formula, space group, system, functional, result
PbLi2Cl4, "C2/m, #12", -, r2SCAN meta-GGA, "lowest optical-branch frequency at the BZ center (negative for an imaginary mode) 38.49 cm⁻¹; one-third of the trace of the high-frequency dielectric tensor 3.024; n_avg (long-wavelength limit, mean over directions) 1.739"
GeInSbSe, "P3m1, #156", -, r²SCAN+D3(BJ), lowest optical-branch frequency at the BZ center (negative for an imaginary mode) 42.47 cm⁻¹
Na6OSe2, P-3m1, on the lattice of Na6OTe2, r2SCAN meta-GGA, "lowest optical-branch frequency at the BZ center (negative for an imaginary mode) -65.87 cm⁻¹; one-third of the trace of the high-frequency dielectric tensor 3.992; n_avg (long-wavelength limit, mean over directions) 1.998"
cubic Laves phase Cr2Ti, -, -, DFT-LDA, lowest optical-branch frequency at the BZ center (negative for an imaginary mode) 237.6 cm⁻¹
BiMgSbF12, "P1, #1", -, rVV10, lowest optical-branch frequency at the BZ center (negative for an imaginary mode) 70.25 cm⁻¹
Pt8Ti, "I4/mmm, #139", -, GGA-PBEsol, lowest optical-branch frequency at the BZ center (negative for an imaginary mode) 96.09 cm⁻¹
Bi2Te2O7, "C2/m, #12", +1% uniaxial strain along [100], r2SCAN meta-GGA, "lowest optical-branch frequency at the BZ center (negative for an imaginary mode) -61.80 cm⁻¹; one-third of the trace of the high-frequency dielectric tensor 4.730; n_avg (long-wavelength limit, mean over directions) 2.175"
InAl2GaAsBi3, "Pm, #6", at 2 GPa, r2SCAN meta-GGA, lowest optical-branch frequency at the BZ center (negative for an imaginary mode) 13.85 cm⁻¹
InPdTiLi, "F-43m, #216", -, PET-OMAD-S (machine-learned potential), lowest optical-branch frequency at the BZ center (negative for an imaginary mode) 168.0 cm⁻¹; average lattice thermal conductivity at 300 K 6.045 W/m-K; lattice thermal conductivity (κ_xx + κ_yy + κ_zz)/3 at 300 K with one isotope per element 6.191 W/m-K
CaYCuAl, F-43m, -, HSE06 hybrid DFT, lowest optical-branch frequency at the BZ center (negative for an imaginary mode) 69.26 cm⁻¹
InPd3, "Pm-3m, #221", "+1.6% uniaxial strain along [110], other dimensions held", r2SCAN meta-GGA, lowest optical-branch frequency at the BZ center (negative for an imaginary mode) 111.0 cm⁻¹
Ti4C2AsP, "P-6m2, #187", -, GGA-PBEsol, lowest optical-branch frequency at the BZ center (negative for an imaginary mode) 135.2 cm⁻¹; phonon contribution to the basal-plane electrical resistivity at 300 K 48.45 μΩ cm; phonon contribution to the c-axis resistivity at 300 K 29.87 μΩ cm; electron-phonon coupling strength λ 0.582; electronic mean free path ℓ at 300 K 3.600 nm